Computed values

Calculations on orthorhombic HfZrC in No. 31 with DFT-r2SCAN yield a unit-cell edge length a of 3.382 Å, a b lattice parameter of 5.457 Å and a c of 5.453 Å. Calculations on a Si_Bi center in orthorhombic In3AlAs3Bi in No. 38 (substitution level 1/4) with DFT-r2SCAN yield a unit-cell edge length a of 4.248 Å, a b lattice parameter of 8.694 Å, a c of 12.37 Å, a mean distance between the dopant and its 4 nearest neighbours of 2.533 Å and a relative change in mean atomic volume of -2.442 %. With DFT-PBEsol, we obtain for Cl substituting for N in Nb2Cr2CN in P4mm (1 in 4) a unit-cell edge length a of 3.081 Å, a c of 7.299 Å, a mean distance between the dopant and its 6 nearest neighbours of 2.353 Å and a relative change in mean atomic volume of 3.977 %. With DFT-PBEsol, we obtain for a Sc_Zr center (next to 3 C and 3 N) in rhombohedral Hf2Zr2CN3 in No. 160 (substitution level 1/8) a unit-cell edge length a of 3.219 Å, a c of 31.50 Å, a mean distance between the dopant and its 6 nearest neighbours of 2.295 Å and a relative change in mean atomic volume of -0.291 %. With DFT-PBEsol, we obtain for rhombohedral TlAuP2 in No. 160 a unit-cell edge length a of 4.040 Å, a c of 20.03 Å, a mass per unit volume of 8.150 g cm⁻³, a mean nearest-neighbour (NN) spacing of 2.436 Å and a shortest interatomic contact of 2.378 Å. With r2SCAN+D3(BJ), we obtain for a Sb_Se center (site 2 of 2) in hexagonal MoSSe in No. 187 (substitution level 1/12) a unit-cell edge length a of 3.227 Å, a c of 25.62 Å, a mean distance between the dopant and its 3 nearest neighbours of 2.785 Å and a relative change in mean atomic volume of 0.773 %. With DFT-PBEsol, we obtain for an Ag_Au center (next to 6 Ga and 3 Mg) in trigonal MgAuGa in No. 157 (substitution level 1/9) a unit-cell edge length a of 7.415 Å, a c of 3.308 Å, a mean distance between the dopant and its 9 nearest neighbours of 2.737 Å and a relative change in mean atomic volume of -0.402 %. With DFT-r2SCAN, we obtain for Zn2SeTe in P3m1 a unit-cell edge length a of 4.162 Å, a c of 6.835 Å, a mass per unit volume of 5.463 g cm⁻³, a mean nearest-neighbour (NN) spacing of 2.505 Å and a shortest interatomic contact of 2.453 Å.